| Compound | System | Method | Remark | Surface segregation energy from a substitutional site in bulk TiSi<sub>2</sub> to the TaN fracture surface (negative if favorable) [eV] |
|---|---|---|---|---|
| substitutional Mn on a Ti site at the C54 TiSi<sub>2</sub>(001)/Ta-terminated WC-type TaN(0001) coincidence interface | solute density one per 1.38 nm², 7:19 coincidence cell, 4.2° rotation, TaN strained by -1.2% and -1.8%, cell setting with a shortest and c longest | DFT (r2SCAN) | not checked against measurements; an idealized interface, with no sites tried inside the TaN; the host has moments that may be an artifact; the conductor would break within itself first | -0.27 |